Relaxed structures from a DFT study of Ru at the coincidence interface of Cu(111) with two sheets of 2H-MoS2

They can include metastable forms and reference structures, such as a clean host or a free molecule. Learned potentials proposed many of the starting structures, and made any amorphous part.

A periodic cell (Cu113Mo24RuS48), relaxed in r2SCAN+rVV10 with the first 31 atoms held:
186
Lattice="-10.0695 4.3602 0 1.2587 -10.9005 0 0 0 24.2559" pbc="T T T"
Cu -2.632 -4.004 0.628
Cu -3.869 -6.248 0.667
Cu -1.297 -6.196 0.668
Cu -5.198 -4.065 0.668
Cu -0.071 -3.953 0.667
Cu -3.957 -1.812 0.667
Cu -1.402 -1.752 0.668
Cu 1.121 -10.512 0.813
Cu -2.593 -8.385 0.753
Cu -0.075 -8.361 0.813
Cu -6.429 -6.229 0.761
Cu -7.684 -4.04 0.813
Cu -8.876 -1.82 0.761
Cu -6.446 -1.847 0.753
Cu -7.65 0.378 0.776
Cu -5.177 0.36 0.776
Cu -2.661 0.397 0.761
Cu -6.398 2.511 0.776
Cu -8.927 2.58 0.753
S -2.632 -4.004 22.599
S -2.005 -9.454 22.706
S -7.037 -7.277 22.706
S -3.888 -6.867 22.655
S -0.783 -6.52 22.654
S -8.926 -4.731 22.714
S -5.735 -4.347 22.654
S -7.665 -1.823 22.706
S -4.483 -1.485 22.655
S -1.378 -1.145 22.654
S -9.595 0.699 22.655
S -6.408 1.083 22.722
Cu -2.61 -6.9 2.736
Cu -3.885 -4.743 2.694
Cu -1.372 -4.722 2.694
Cu -5.154 -2.582 2.737
Cu -2.649 -2.555 2.694
Cu -0.142 -2.538 2.733
Cu -1.366 -9.085 2.811
Cu -7.681 -6.906 2.809
Cu -5.137 -6.91 2.766
Cu -0.107 -6.898 2.786
Cu -6.402 -4.753 2.786
Cu -7.669 -2.567 2.808
Cu -8.939 -0.363 2.765
Cu -6.413 -0.39 2.785
Cu -3.898 -0.388 2.765
Cu -1.397 -0.371 2.786
Cu -7.68 1.819 2.785
Cu -5.137 1.812 2.783
Cu -8.927 -4.733 2.853
Cu -3.882 -7.634 4.808
Cu -1.379 -7.63 4.83
Cu -5.137 -5.462 4.818
Cu -2.634 -5.452 4.795
Cu -0.135 -5.451 4.817
Cu -6.404 -3.294 4.827
Cu -3.888 -3.297 4.795
Cu -1.39 -3.286 4.791
Cu -7.679 -1.105 4.817
Cu -5.149 -1.127 4.811
Cu -2.644 -1.125 4.819
Cu -0.131 -1.111 4.824
Cu -8.946 1.08 4.804
Cu -6.412 1.072 4.805
Cu -3.893 1.066 4.819
Cu -7.666 3.262 4.821
Cu -0.126 -9.833 4.855
Cu -7.662 -5.467 4.856
Cu -8.936 -3.276 4.852
Cu -7.68 0.341 6.839
Cu -5.148 0.329 6.844
Cu -6.41 2.519 6.841
Cu 1.132 -10.562 6.886
Cu -2.633 -8.371 6.859
Cu -0.13 -8.369 6.886
Cu -6.4 -6.201 6.883
Cu -3.886 -6.199 6.884
Cu -1.388 -6.178 6.895
Cu -7.671 -4.019 6.883
Cu -5.15 -4.018 6.892
Cu -2.631 -4.014 6.9
Cu -0.129 -4.006 6.88
Cu -3.899 -1.86 6.892
Cu -8.945 -1.828 6.878
Cu -6.414 -1.845 6.86
Cu -1.388 -1.847 6.887
Cu -2.646 0.326 6.883
Cu -8.942 2.526 6.859
Cu -1.389 -9.111 8.907
Cu -5.15 -6.958 8.93
Cu -7.679 -6.938 8.907
Cu -0.121 -6.906 8.937
Cu -6.43 -4.763 8.945
Cu -8.939 -4.746 8.907
Cu -7.673 -2.56 8.902
Cu -8.935 -0.364 8.913
Cu -6.418 -0.385 8.865
Cu -3.921 -0.4 8.928
Cu -1.398 -0.393 8.937
Cu -7.684 1.792 8.86
Cu -5.156 1.79 8.866
Cu -2.61 -6.948 8.967
Ru -3.887 -4.751 9.049
Cu -1.35 -4.732 9.004
Cu -5.18 -2.554 8.976
Cu -0.13 -2.553 8.954
Cu -2.642 -2.54 9.004
Cu -6.424 1.065 10.847
Cu -0.135 -9.82 10.919
Cu -7.699 -5.503 10.931
Cu -8.922 -3.3 10.913
Cu -7.68 -1.094 10.893
Cu -3.922 1.066 10.903
Cu -7.669 3.217 10.908
Cu -3.87 -7.722 10.972
Cu -1.325 -7.68 10.987
Cu -0.054 -5.445 11.023
Cu -6.478 -3.326 10.987
Cu -5.238 -1.097 10.991
Cu -2.702 -1.061 11.029
Cu -0.135 -1.063 10.978
Cu -8.902 1.12 10.96
Cu -5.183 -5.558 11.075
Cu -2.594 -5.512 11.104
Cu -3.957 -3.292 11.114
Cu -1.37 -3.238 11.056
S -3.649 -8.673 13.269
S -0.525 -8.328 13.261
S -8.686 -6.547 13.254
S -5.517 -6.123 13.306
S -7.394 -3.608 13.265
S -1.159 -2.924 13.338
S -9.353 -1.076 13.292
S -6.136 -0.728 13.272
S -3.001 -0.387 13.301
S -8.077 1.821 13.257
S -2.398 -5.774 13.353
S -4.247 -3.248 13.362
Mo -7.005 -7.248 14.849
Mo -8.892 -4.706 14.845
Mo -6.375 1.107 14.839
Mo -1.971 -9.435 14.858
Mo -3.86 -6.885 14.895
Mo -0.716 -6.532 14.892
Mo -5.748 -4.333 14.9
Mo -2.598 -3.982 14.944
Mo -7.637 -1.803 14.856
Mo -4.479 -1.433 14.9
Mo -1.333 -1.084 14.891
Mo -9.531 0.738 14.883
S -3.653 -8.723 16.418
S -0.496 -8.365 16.418
S -8.668 -6.51 16.413
S -5.553 -6.166 16.438
S -7.448 -3.611 16.422
S -9.304 -1.081 16.434
S -6.183 -0.697 16.418
S -3.007 -0.334 16.441
S -8.042 1.838 16.408
S -2.388 -5.823 16.474
S -4.294 -3.241 16.479
S -1.11 -2.883 16.471
S -3.911 -6.929 19.521
S -0.73 -6.566 19.522
S -5.8 -4.372 19.523
S -2.631 -4.005 19.475
S -4.524 -1.434 19.52
S -1.364 -1.077 19.523
S -9.528 0.71 19.52
S -2.006 -9.441 19.551
S -7.047 -7.285 19.551
S -8.925 -4.732 19.564
S -7.653 -1.828 19.551
S -6.408 1.082 19.558
Mo -2.428 -5.817 21.043
Mo -4.302 -3.273 21.043
Mo -1.163 -2.923 21.043
Mo -3.686 -8.723 21.108
Mo -0.539 -8.362 21.114
Mo -8.715 -6.554 21.115
Mo -5.573 -6.183 21.088
Mo -7.452 -3.638 21.114
Mo -9.346 -1.103 21.086
Mo -6.19 -0.733 21.108
Mo -3.048 -0.37 21.087
Mo -8.087 1.802 21.109

A periodic cell (Cu113Mo24RuS48), relaxed in r2SCAN+rVV10 with the first 31 atoms held:
186
Lattice="-10.0695 4.3602 0 1.2587 -10.9005 0 0 0 24.2559" pbc="T T T"
Cu -2.632 -4.004 0.628
Cu -3.869 -6.248 0.667
Cu -1.297 -6.196 0.668
Cu -5.198 -4.065 0.668
Cu -0.071 -3.953 0.667
Cu -3.957 -1.812 0.667
Cu -1.402 -1.752 0.668
Cu 1.121 -10.512 0.813
Cu -2.593 -8.385 0.753
Cu -0.075 -8.361 0.813
Cu -6.429 -6.229 0.761
Cu -7.684 -4.04 0.813
Cu -8.876 -1.82 0.761
Cu -6.446 -1.847 0.753
Cu -7.65 0.378 0.776
Cu -5.177 0.36 0.776
Cu -2.661 0.397 0.761
Cu -6.398 2.511 0.776
Cu -8.927 2.58 0.753
S -2.632 -4.004 22.599
S -2.005 -9.454 22.706
S -7.037 -7.277 22.706
S -3.888 -6.867 22.655
S -0.783 -6.52 22.654
S -8.926 -4.731 22.714
S -5.735 -4.347 22.654
S -7.665 -1.823 22.706
S -4.483 -1.485 22.655
S -1.378 -1.145 22.654
S -9.595 0.699 22.655
S -6.408 1.083 22.722
Cu -2.604 -6.906 2.735
Cu -3.88 -4.749 2.693
Cu -1.366 -4.727 2.693
Cu -5.148 -2.587 2.735
Cu -2.642 -2.561 2.695
Cu -0.136 -2.542 2.736
Cu -1.359 -9.091 2.809
Cu -7.676 -6.912 2.812
Cu -5.132 -6.916 2.767
Cu -0.099 -6.902 2.787
Cu -6.397 -4.758 2.786
Cu -7.663 -2.572 2.807
Cu -8.932 -0.367 2.766
Cu -6.409 -0.393 2.787
Cu -3.892 -0.393 2.761
Cu -1.39 -0.375 2.786
Cu -7.675 1.815 2.783
Cu -5.133 1.806 2.785
Cu -8.921 -4.739 2.853
Cu -3.872 -7.645 4.809
Cu -1.366 -7.642 4.827
Cu -5.127 -5.472 4.817
Cu -2.622 -5.464 4.792
Cu -0.119 -5.46 4.816
Cu -6.394 -3.302 4.822
Cu -3.879 -3.307 4.79
Cu -1.38 -3.298 4.79
Cu -7.668 -1.117 4.821
Cu -5.137 -1.133 4.808
Cu -2.631 -1.134 4.815
Cu -0.122 -1.123 4.829
Cu -8.934 1.072 4.805
Cu -6.404 1.068 4.81
Cu -3.882 1.055 4.814
Cu -7.658 3.252 4.824
Cu -0.115 -9.842 4.856
Cu -7.652 -5.476 4.857
Cu -8.922 -3.287 4.855
Cu -7.667 0.327 6.844
Cu -5.138 0.321 6.841
Cu 1.148 -10.582 6.888
Cu -2.617 -8.39 6.855
Cu -0.109 -8.383 6.889
Cu -6.384 -6.214 6.889
Cu -3.872 -6.208 6.88
Cu -1.366 -6.199 6.886
Cu -7.65 -4.033 6.887
Cu -5.131 -4.038 6.885
Cu -2.625 -4.032 6.893
Cu -0.116 -4.022 6.877
Cu -6.391 -1.864 6.858
Cu -3.88 -1.877 6.885
Cu -1.376 -1.87 6.893
Cu -8.925 -1.841 6.886
Cu -2.632 0.313 6.877
Cu -8.926 2.505 6.866
Cu -6.394 2.515 6.853
Cu -1.365 -9.127 8.904
Cu -7.65 -6.956 8.908
Cu -5.103 -6.956 8.942
Cu -2.605 -6.961 8.936
Cu -8.915 -4.763 8.907
Cu -6.378 -4.779 8.942
Cu -7.654 -2.579 8.903
Cu -8.922 -0.377 8.924
Cu -6.399 -0.411 8.854
Cu -3.898 -0.435 8.91
Cu -1.385 -0.427 8.929
Cu -7.653 1.778 8.871
Cu -5.127 1.769 8.872
Cu -0.109 -6.918 8.953
Cu -3.876 -4.775 8.974
Cu -1.354 -4.748 8.967
Cu -5.148 -2.606 8.954
Cu -2.637 -2.607 9.007
Cu -0.113 -2.579 8.959
Cu -6.391 1.034 10.846
Cu -0.101 -9.865 10.902
Cu -7.67 -5.513 10.915
Cu -8.895 -3.316 10.923
Cu -7.644 -1.111 10.893
Cu -3.883 1.01 10.895
Cu -7.632 3.209 10.912
Cu -3.84 -7.77 11.008
Cu -1.293 -7.732 11.015
Cu -5.16 -5.562 11.047
Cu -0.023 -5.454 11.047
Cu -6.452 -3.341 10.98
Cu -5.203 -1.134 10.951
Cu -2.672 -1.112 11.013
Cu -0.101 -1.089 10.968
Cu -8.869 1.108 10.974
Ru -2.578 -5.549 11.08
Cu -3.948 -3.327 11.074
Cu -1.349 -3.26 11.077
S -3.731 -8.634 13.289
S -0.603 -8.288 13.283
S -8.759 -6.515 13.261
S -5.594 -6.099 13.316
S -2.488 -5.724 13.278
S -7.483 -3.576 13.267
S -9.43 -1.048 13.314
S -6.222 -0.694 13.267
S -3.077 -0.35 13.292
S -8.15 1.852 13.273
S -4.319 -3.226 13.354
S -1.223 -2.885 13.356
Mo -8.973 -4.677 14.848
Mo -6.45 1.137 14.843
Mo -2.047 -9.404 14.857
Mo -7.081 -7.214 14.862
Mo -3.943 -6.849 14.892
Mo -0.796 -6.497 14.89
Mo -5.825 -4.302 14.894
Mo -2.676 -3.939 14.939
Mo -7.716 -1.768 14.857
Mo -4.559 -1.407 14.888
Mo -1.405 -1.046 14.891
Mo -9.599 0.771 14.892
S -3.725 -8.691 16.419
S -0.577 -8.332 16.42
S -8.746 -6.477 16.42
S -5.628 -6.126 16.442
S -7.525 -3.58 16.419
S -9.381 -1.05 16.439
S -6.254 -0.67 16.415
S -3.089 -0.307 16.434
S -8.111 1.871 16.419
S -2.468 -5.783 16.454
S -4.375 -3.209 16.472
S -1.182 -2.847 16.473
S -3.912 -6.928 19.52
S -0.732 -6.565 19.522
S -5.802 -4.37 19.523
S -2.633 -4.004 19.474
S -4.526 -1.433 19.521
S -1.366 -1.076 19.523
S -9.53 0.711 19.521
S -2.008 -9.44 19.55
S -7.049 -7.284 19.552
S -8.927 -4.73 19.565
S -7.654 -1.827 19.551
S -6.409 1.083 19.557
Mo -2.43 -5.817 21.043
Mo -4.303 -3.273 21.043
Mo -1.164 -2.922 21.043
Mo -3.687 -8.723 21.108
Mo -0.54 -8.362 21.114
Mo -8.716 -6.553 21.115
Mo -5.573 -6.181 21.087
Mo -7.453 -3.637 21.115
Mo -9.346 -1.102 21.086
Mo -6.192 -0.731 21.109
Mo -3.048 -0.367 21.088
Mo -8.088 1.802 21.109

A periodic cell (Cu113Mo24RuS48), relaxed in r2SCAN+rVV10 with the first 31 atoms held:
186
Lattice="-10.0695 4.3602 0 1.2587 -10.9005 0 0 0 24.2559" pbc="T T T"
Cu -2.632 -4.004 0.628
Cu -3.869 -6.248 0.667
Cu -1.297 -6.196 0.668
Cu -5.198 -4.065 0.668
Cu -0.071 -3.953 0.667
Cu -3.957 -1.812 0.667
Cu -1.402 -1.752 0.668
Cu 1.121 -10.512 0.813
Cu -2.593 -8.385 0.753
Cu -0.075 -8.361 0.813
Cu -6.429 -6.229 0.761
Cu -7.684 -4.04 0.813
Cu -8.876 -1.82 0.761
Cu -6.446 -1.847 0.753
Cu -7.65 0.378 0.776
Cu -5.177 0.36 0.776
Cu -2.661 0.397 0.761
Cu -6.398 2.511 0.776
Cu -8.927 2.58 0.753
S -2.632 -4.004 22.599
S -2.005 -9.454 22.706
S -7.037 -7.277 22.706
S -3.888 -6.867 22.655
S -0.783 -6.52 22.654
S -8.926 -4.731 22.714
S -5.735 -4.347 22.654
S -7.665 -1.823 22.706
S -4.483 -1.485 22.655
S -1.378 -1.145 22.654
S -9.595 0.699 22.655
S -6.408 1.083 22.722
Cu -2.604 -6.902 2.736
Cu -3.88 -4.747 2.696
Cu -1.367 -4.725 2.696
Cu -5.145 -2.587 2.735
Cu -2.641 -2.56 2.694
Cu -0.137 -2.542 2.737
Cu -1.36 -9.087 2.809
Cu -7.675 -6.91 2.811
Cu -5.132 -6.914 2.765
Cu -0.1 -6.9 2.787
Cu -6.397 -4.756 2.784
Cu -7.664 -2.571 2.81
Cu -8.932 -0.366 2.764
Cu -6.409 -0.39 2.784
Cu -3.892 -0.39 2.761
Cu -1.391 -0.373 2.786
Cu -7.675 1.817 2.785
Cu -5.132 1.808 2.784
Cu -8.924 -4.736 2.852
Cu -3.873 -7.639 4.809
Cu -1.366 -7.635 4.829
Cu -5.129 -5.469 4.816
Cu -2.622 -5.461 4.798
Cu -0.119 -5.455 4.818
Cu -6.389 -3.301 4.823
Cu -3.874 -3.307 4.795
Cu -1.38 -3.297 4.797
Cu -7.665 -1.111 4.819
Cu -5.137 -1.131 4.803
Cu -2.632 -1.132 4.812
Cu -0.123 -1.118 4.828
Cu -8.935 1.074 4.808
Cu -6.401 1.07 4.807
Cu -3.881 1.061 4.816
Cu -7.657 3.255 4.823
Cu -0.116 -9.837 4.854
Cu -7.655 -5.472 4.852
Cu -8.924 -3.281 4.855
Cu -7.664 0.339 6.843
Cu -5.137 0.319 6.837
Cu -6.394 2.518 6.847
Cu 1.142 -10.574 6.886
Cu -2.618 -8.385 6.858
Cu -0.107 -8.374 6.887
Cu -6.393 -6.207 6.879
Cu -3.876 -6.194 6.884
Cu -1.357 -6.189 6.893
Cu -7.653 -4.028 6.884
Cu -5.129 -4.029 6.89
Cu -2.623 -4.035 6.914
Cu -0.118 -4.018 6.886
Cu -6.388 -1.857 6.856
Cu -3.874 -1.873 6.88
Cu -1.375 -1.867 6.893
Cu -8.912 -1.829 6.881
Cu -2.629 0.318 6.872
Cu -8.929 2.514 6.865
Cu -1.344 -9.137 8.906
Cu -5.143 -6.951 8.929
Cu -7.659 -6.944 8.908
Cu -8.906 -4.759 8.907
Cu -6.379 -4.766 8.936
Cu -7.64 -2.573 8.902
Cu -8.915 -0.368 8.924
Cu -6.404 -0.402 8.857
Cu -3.9 -0.42 8.906
Cu -1.384 -0.42 8.931
Cu -7.662 1.784 8.87
Cu -5.148 1.764 8.871
Ru -2.608 -6.937 9.022
Cu -0.068 -6.917 8.952
Cu -3.884 -4.74 9.011
Cu -1.346 -4.719 9.015
Cu -5.141 -2.583 8.955
Cu -2.634 -2.582 9.004
Cu -0.108 -2.565 8.965
Cu -0.089 -9.844 10.909
Cu -7.655 -5.508 10.918
Cu -8.869 -3.309 10.93
Cu -7.643 -1.1 10.899
Cu -6.398 1.044 10.853
Cu -3.887 1.035 10.881
Cu -7.642 3.209 10.914
Cu -1.278 -7.713 11.044
Cu -5.147 -5.556 11.022
Cu -0.031 -5.449 11.029
Cu -6.433 -3.334 10.975
Cu -5.202 -1.116 10.957
Cu -2.678 -1.08 11.014
Cu -0.107 -1.072 10.979
Cu -8.881 1.113 10.978
Cu -3.857 -7.759 11.053
Cu -2.582 -5.512 11.114
Cu -3.931 -3.307 11.069
Cu -1.36 -3.242 11.071
S -8.757 -6.542 13.249
S -3.732 -8.661 13.271
S -0.608 -8.308 13.263
S -5.579 -6.116 13.291
S -7.48 -3.596 13.251
S -4.314 -3.254 13.345
S -9.437 -1.067 13.304
S -6.222 -0.717 13.256
S -3.072 -0.376 13.288
S -8.157 1.825 13.262
S -2.474 -5.742 13.368
S -1.222 -2.915 13.35
Mo -7.073 -7.236 14.848
Mo -8.971 -4.697 14.834
Mo -7.716 -1.791 14.85
Mo -6.455 1.115 14.835
Mo -2.045 -9.428 14.851
Mo -3.935 -6.868 14.896
Mo -0.795 -6.519 14.903
Mo -5.819 -4.328 14.889
Mo -4.556 -1.43 14.882
Mo -1.405 -1.071 14.888
Mo -9.602 0.744 14.896
Mo -2.675 -3.962 14.953
S -3.727 -8.716 16.412
S -0.571 -8.36 16.415
S -8.74 -6.498 16.407
S -5.626 -6.152 16.436
S -7.523 -3.604 16.408
S -9.375 -1.077 16.442
S -6.253 -0.693 16.407
S -3.088 -0.328 16.43
S -8.111 1.852 16.412
S -2.466 -5.805 16.483
S -4.378 -3.227 16.474
S -1.181 -2.864 16.479
S -3.913 -6.93 19.521
S -0.731 -6.566 19.523
S -5.802 -4.371 19.523
S -2.633 -4.004 19.474
S -4.526 -1.434 19.521
S -1.366 -1.077 19.523
S -9.53 0.71 19.521
S -2.008 -9.44 19.551
S -7.049 -7.285 19.551
S -8.926 -4.731 19.564
S -7.653 -1.828 19.551
S -6.409 1.083 19.556
Mo -2.43 -5.817 21.043
Mo -4.303 -3.275 21.043
Mo -1.165 -2.923 21.043
Mo -3.688 -8.724 21.109
Mo -0.539 -8.363 21.115
Mo -8.716 -6.553 21.114
Mo -5.574 -6.182 21.087
Mo -7.453 -3.638 21.114
Mo -9.345 -1.102 21.087
Mo -6.192 -0.73 21.108
Mo -3.048 -0.367 21.087
Mo -8.087 1.802 21.108

A periodic cell (Cu113Mo24RuS48), relaxed in r2SCAN+rVV10 with the first 31 atoms held:
186
Lattice="-10.0695 4.3602 0 1.2587 -10.9005 0 0 0 24.2559" pbc="T T T"
Cu -2.632 -4.004 0.628
Cu -3.869 -6.248 0.667
Cu -1.297 -6.196 0.668
Cu -5.198 -4.065 0.668
Cu -0.071 -3.953 0.667
Cu -3.957 -1.812 0.667
Cu -1.402 -1.752 0.668
Cu 1.121 -10.512 0.813
Cu -2.593 -8.385 0.753
Cu -0.075 -8.361 0.813
Cu -6.429 -6.229 0.761
Cu -7.684 -4.04 0.813
Cu -8.876 -1.82 0.761
Cu -6.446 -1.847 0.753
Cu -7.65 0.378 0.776
Cu -5.177 0.36 0.776
Cu -2.661 0.397 0.761
Cu -6.398 2.511 0.776
Cu -8.927 2.58 0.753
S -2.632 -4.004 22.599
S -2.005 -9.454 22.706
S -7.037 -7.277 22.706
S -3.888 -6.867 22.655
S -0.783 -6.52 22.654
S -8.926 -4.731 22.714
S -5.735 -4.347 22.654
S -7.665 -1.823 22.706
S -4.483 -1.485 22.655
S -1.378 -1.145 22.654
S -9.595 0.699 22.655
S -6.408 1.083 22.722
Cu -2.61 -6.899 2.737
Cu -3.884 -4.741 2.694
Cu -1.37 -4.722 2.694
Cu -5.15 -2.579 2.738
Cu -2.644 -2.554 2.694
Cu -0.139 -2.538 2.737
Cu -1.365 -9.085 2.811
Cu -7.678 -6.906 2.812
Cu -5.137 -6.909 2.767
Cu -0.106 -6.9 2.788
Cu -6.402 -4.747 2.789
Cu -7.667 -2.564 2.812
Cu -8.936 -0.362 2.766
Cu -6.413 -0.385 2.791
Cu -3.896 -0.384 2.766
Cu -1.39 -0.369 2.788
Cu -7.678 1.819 2.791
Cu -5.137 1.813 2.791
Cu -8.926 -4.732 2.851
Cu -3.884 -7.631 4.817
Cu -1.382 -7.632 4.835
Cu -5.134 -5.456 4.812
Cu -2.631 -5.45 4.792
Cu -0.129 -5.452 4.812
Cu -6.398 -3.281 4.835
Cu -3.882 -3.29 4.791
Cu -1.386 -3.288 4.791
Cu -7.674 -1.099 4.829
Cu -5.145 -1.115 4.816
Cu -2.636 -1.121 4.811
Cu -0.121 -1.113 4.833
Cu -8.94 1.078 4.816
Cu -6.409 1.078 4.823
Cu -3.892 1.071 4.83
Cu -7.662 3.262 4.829
Cu -0.12 -9.829 4.852
Cu -7.66 -5.461 4.852
Cu -8.931 -3.275 4.852
Cu 1.139 -10.564 6.884
Cu -2.647 -8.369 6.884
Cu -0.125 -8.367 6.884
Cu -6.399 -6.19 6.875
Cu -3.884 -6.18 6.88
Cu -1.386 -6.178 6.888
Cu -7.66 -4.01 6.885
Cu -5.134 -4.013 6.889
Cu -2.635 -4.014 6.908
Cu -0.135 -4.012 6.879
Cu -3.887 -1.85 6.88
Cu -1.384 -1.851 6.887
Cu -8.937 -1.824 6.875
Cu -6.4 -1.826 6.886
Cu -7.672 0.347 6.871
Cu -5.152 0.344 6.871
Cu -2.638 0.333 6.873
Cu -8.926 2.514 6.884
Cu -6.409 2.528 6.871
Cu -1.395 -9.108 8.905
Cu -7.656 -6.938 8.904
Cu -5.13 -6.93 8.911
Cu -2.623 -6.92 8.95
Cu -0.12 -6.9 8.927
Cu -6.391 -4.752 8.929
Cu -8.929 -4.743 8.894
Cu -0.126 -2.554 8.949
Cu -7.665 -2.544 8.905
Cu -8.935 -0.359 8.911
Cu -3.911 -0.398 8.911
Cu -1.396 -0.396 8.928
Cu -6.411 -0.344 8.942
Cu -7.637 1.777 8.941
Cu -5.185 1.779 8.942
Cu -3.882 -4.756 8.995
Cu -1.372 -4.724 8.994
Cu -5.156 -2.574 8.95
Cu -2.654 -2.566 8.994
Cu -0.13 -9.811 10.899
Cu -3.859 -7.685 10.938
Cu -7.683 -5.491 10.901
Cu -8.907 -3.29 10.9
Cu -7.668 -1.069 10.907
Cu -5.202 -1.121 10.939
Cu -8.914 1.118 10.938
Cu -3.93 1.054 10.906
Cu -7.637 3.227 10.906
Cu -1.323 -7.675 10.962
Cu -5.165 -5.532 11.002
Cu -2.595 -5.5 11.044
Cu -0.059 -5.449 11.001
Cu -6.462 -3.323 10.964
Cu -3.941 -3.308 11.045
Cu -1.37 -3.239 11.044
Cu -2.684 -1.068 11.002
Cu -0.123 -1.051 10.961
Ru -6.41 1.072 11.87
S -3.629 -8.679 13.157
S -0.547 -8.354 13.231
S -8.722 -6.571 13.23
S -7.437 -3.642 13.232
S -6.176 -0.814 13.159
S -8.161 1.822 13.157
S -5.542 -6.146 13.266
S -2.432 -5.786 13.318
S -4.27 -3.295 13.319
S -1.193 -2.949 13.318
S -9.395 -1.101 13.265
S -3.027 -0.421 13.265
Mo -1.994 -9.474 14.811
Mo -7.029 -7.265 14.811
Mo -3.894 -6.905 14.848
Mo -8.925 -4.735 14.814
Mo -7.683 -1.829 14.813
Mo -4.507 -1.468 14.849
Mo -9.562 0.704 14.848
Mo -6.408 1.077 14.751
Mo -0.753 -6.557 14.855
Mo -5.778 -4.361 14.857
Mo -2.631 -4.009 14.916
Mo -1.363 -1.108 14.855
S -6.216 -0.703 16.337
S -8.046 1.803 16.336
S -4.961 2.134 16.336
S -0.532 -8.391 16.383
S -8.697 -6.54 16.383
S -5.578 -6.193 16.397
S -2.423 -5.853 16.441
S -7.476 -3.636 16.384
S -4.332 -3.267 16.442
S -1.138 -2.905 16.441
S -9.337 -1.109 16.398
S -3.048 -0.365 16.398
S -2.007 -9.442 19.549
S -7.047 -7.286 19.55
S -3.912 -6.93 19.519
S -0.73 -6.566 19.522
S -5.801 -4.372 19.522
S -2.632 -4.005 19.472
S -7.653 -1.828 19.549
S -4.526 -1.434 19.519
S -1.365 -1.077 19.522
S -9.529 0.709 19.519
S -8.926 -4.732 19.562
S -6.408 1.082 19.556
Mo -2.429 -5.817 21.042
Mo -4.303 -3.274 21.042
Mo -1.164 -2.923 21.042
Mo -3.687 -8.724 21.108
Mo -0.538 -8.363 21.113
Mo -8.716 -6.553 21.113
Mo -5.573 -6.183 21.087
Mo -7.453 -3.639 21.113
Mo -9.345 -1.103 21.086
Mo -6.191 -0.731 21.108
Mo -3.047 -0.369 21.086
Mo -8.087 1.801 21.108
